Simulation summary

## Hg1 Si1 Te4 Tl2 (space group I-42m)
DD-RSH-CAM with spin-orbit coupling results
calculated DD-RSH-CAM E_g(min. direct) − E_g(fundamental): 0.05 eV

## Cu1 O4 Ru1(100) surface (space group Cmmm)
r²SCAN results
work function Φ: 6.78 eV

## Cd3 Mg1 Te4 (space group Amm2)
r2SCAN+rVV10 results
modulus of elasticity in shear: 13 GPa
Young's modulus (Y): 36 GPa

## Cr4 Si7 Zr4 (space group I4/mmm)
r²SCAN results
theoretical density: 5.57 g/cc
decomposition energy (negative if stable): 26 meV atom⁻¹
cohesive energy (E_coh): 5.23 eV atom⁻¹
total density of states (TDOS) at E_F: 0.51 per eV per atom